clean tungsten (110) versus OH-terminated amorphous SiO2 (4.1 OH/nm²), initial uptake of HfCl4 after the inhibitor pyrrole (100 Pa; a full layer wherever it stays), p_precursor = 10 Pa
functional: transition-state theory on rev-vdW-DF2//r2SCAN+rVV10 (no better than guessing on published processes)
remark: this method missed its lab check on sticking probabilities; first steps on ideal surfaces, not a film's selectivity; one patch of a glass that a learned potential made; the slab has a lower form; this approach missed its lab check on selectivity; uptake on SiO2 is rough; uptake on W(110) may be too low
decadic logarithm of the uptake rate ratio r(W(110))/r(SiO2) at 150 °C: -13.7
decadic logarithm of the uptake rate ratio r(W(110))/r(SiO2) at 250 °C: -11.7
decadic logarithm of the uptake rate ratio r(W(110))/r(SiO2) at 350 °C: -10.0